| Formula | System | Method | Remark | Result |
|---|---|---|---|---|
| O interstitial near the amorphous Al2O3/amorphous In3GaZn2O8 interface | 6.2 Å deep in amorphous In3GaZn2O8 measured from interface 2, +2 state with 1 In and 2 O neighbours, -2 state with 2 In and 1 Zn neighbours | r²SCAN | one site in one model; a metastable level in HSE06; the glass itself may hold the carrier; the defect moves or rebonds away from this site; its depth differs with its charge; the same calculation in HSE06 missed its lab check | 0/-1 trap level above the valence band edge of amorphous In3GaZn2O8 0.80 eV |
| N_O near the a-HfO2/a-In3GaZn2O8 interface | 0.5 Å deep in the a-In3GaZn2O8 layer measured from interface 1, bonded to 1 Ga, 1 Hf and 1 Zn | HISS | one site in one model; a metastable level in HSE06; includes a wider rearrangement of the stack; not converged with the cell's size; its depth differs with its charge; the same calculation in HSE06 missed its lab check | +4/+3 trap level above the valence band edge of amorphous In3GaZn2O8 1.89 eV |